crystal, space group, system, functional, remark, result
Al4NP3, R3m, "Sb substituting for P (site 3 of 3), 1 in 12", DFT-PBEsol, -, theoretical gap between filled and empty levels 0.000 eV
MoO2Cl2, Cc, "neutral molybdenum interstitial (Mo_i), 30 atoms/cell", DFT-HSE06, -, theoretical gap between filled and empty levels 1.091 eV; net spin moment of the cell 2 μB
NiWO4, P2/c, "Au substituting for Ni, 1 in 4", B3LYP, not the ground state, theoretical gap between filled and empty levels 1.495 eV; net spin moment of the cell 7 μB; largest spin moment on one atom 1.742 μB
GeSi5, Cc, "neutral Si vacancy (site 1 of 5), 72-atom cell", DFT (LDA), "doubtful: the moment doesn't fit the electron count, so bands are partly filled on this k-mesh", theoretical gap between filled and empty levels 0.000 eV
KFeFCl2, P4/mmm, "oxygen on the fluorine site (OF), on 1 of 6 sublattice sites", PBE0, -, theoretical gap between filled and empty levels 2.156 eV; net spin moment of the cell 1 μB; largest spin moment on one atom 3.788 μB
In6NP3As2, Pm, "neutral In-on-P antisite (site 1 of 3), 24-atom cell", TM, -, theoretical gap between filled and empty levels 0.000 eV
Sr2MnWO6, P21/c, "neutral strontium-site vacancy (VSr), 40 atoms/cell", r²SCAN+rVV10, not the ground state, theoretical gap between filled and empty levels 0.000 eV
ordered Sc2Hf0.5Ti0.5O5, Cm, "neutral titanium antisite on the scandium site (TiSc) (site 2 of 4), 48 atoms/cell", DD-RSH-CAM, -, theoretical gap between filled and empty levels 3.528 eV; net spin moment of the cell 1 μB; largest spin moment on one atom 0.736 μB
ordered In0.4Ga0.6P0.6Sb0.4, Cm, "neutral phosphorus antisite on the antimony site (PSb) (next to 3 Ga and 1 In), 30 atoms/cell", DFT-HSE06, -, theoretical gap between filled and empty levels 0.154 eV
Ca2AgO6I, R3, "neutral calcium-site vacancy (VCa) (site 2 of 2), 30 atoms/cell", LC-ωPBE, -, theoretical gap between filled and empty levels 3.742 eV; net spin moment of the cell 2 μB; largest spin moment on one atom 0.429 μB
LiFeTi2O6, R3, "neutral lithium antisite on the titanium site (LiTi) (6-fold site), 40 atoms/cell", OFR2, not the ground state, theoretical gap between filled and empty levels 0.000 eV
Hg6ZnSe3Te4, Cm, -, HISS+SOC, -, theoretical gap between filled and empty levels 0.099 eV
In7N2PAs4, Imm2, "neutral nitrogen-site vacancy (VN) (site 1 of 2), 28 atoms/cell", DFT-PBEsol, -, theoretical gap between filled and empty levels 0.000 eV
In3Ga3S2Se4, P3m1, "neutral indium antisite on the gallium site (InGa) (site 1 of 3), 36 atoms/cell", DFT (LDA), -, theoretical gap between filled and empty levels 0.112 eV
Mg3MnN3, Cmcm, "neutral Mg vacancy (5-fold site), 28-atom cell", DFT-HSE06, -, theoretical gap between filled and empty levels 0.934 eV; net spin moment of the cell 2 μB; largest spin moment on one atom 2.000 μB
hexagonal BaTiO3, -, "arsenic on the oxygen site (AsO) (site 1 of 2), on 1 of 18 sublattice sites", N12-SX, -, theoretical gap between filled and empty levels 0.000 eV
ordered In0.25Ga0.5Al0.25Sb, P-4m2, "neutral aluminum antisite on the antimony site (AlSb) (next to 2 Ga and 2 In), 32 atoms/cell", PBEsol+D3(BJ), -, theoretical gap between filled and empty levels 0.000 eV
In8As3Sb5, R3m, -, DFT-HSE06, -, theoretical gap between filled and empty levels 0.020 eV
ordered In0.875Al0.125Sb, Amm2, "neutral aluminum antisite on the antimony site (AlSb) (site 4 of 4), 32 atoms/cell", DFT-r2SCAN, -, theoretical gap between filled and empty levels 0.000 eV
ordered In0.5Ga0.25Al0.25Te, I-42m, -, DFT-HSE06, -, theoretical gap between filled and empty levels 0.029 eV
RbSn2Cl5, I4/mcm, "gallium on the tin site (GaSn), doped with 12.5% gallium", r²SCANh, -, theoretical gap between filled and empty levels 2.006 eV; net spin moment of the cell 1 μB; largest spin moment on one atom 0.411 μB
alpha-CaB2H8, Fddd, "neutral H vacancy (site 1 of 2), 44-atom cell", GW (G0W0 from HSE06), -, theoretical gap between filled and empty levels 4.366 eV
ordered Rb0.5Li0.5Cl, Cmcm, "neutral chlorine antisite on the lithium site (ClLi), 48 atoms/cell", DFT-HSE06, -, theoretical gap between filled and empty levels 3.231 eV
ordered ZnSnAs1.5Sb0.5, C2, "cadmium on the zinc site (CdZn), on 1 of 8 sublattice sites", PBEsol+D3, -, theoretical gap between filled and empty levels 0.069 eV
YScN2, C2, "neutral yttrium antisite on the scandium site (YSc) (site 1 of 3), 36 atoms/cell", DFT-PBEsol, -, theoretical gap between filled and empty levels 0.000 eV
KNaAl2Ge2, P4mm, -, MS2, -, theoretical gap between filled and empty levels 0.000 eV
Ga9NAs8, P31m, "neutral As vacancy (site 1 of 3), 36-atom cell", DFT-PBEsol, -, theoretical gap between filled and empty levels 0.000 eV
FeSeS, P21/c, "phosphorus on the sulfur site (PS), on 1 of 8 sublattice sites", WC, -, theoretical gap between filled and empty levels 0.020 eV
cubic inverse perovskite Ca3SiO, -, -, DFT-r2SCAN, -, theoretical gap between filled and empty levels 0.177 eV
CoO8Cl2, -, "Se substituting for Cl in a sheet, 1 in 6", DFT-HSE06, -, theoretical gap between filled and empty levels 0.940 eV; net spin moment of the cell 10 μB; largest spin moment on one atom 3.128 μB
SnGa2O4, Ama2, "neutral Sn vacancy, 42-atom cell", DFT-PBEsol, -, theoretical gap between filled and empty levels 0.906 eV
ZrSnS2Te2, Cm, -, DFT-HSE06, -, theoretical gap between filled and empty levels 0.062 eV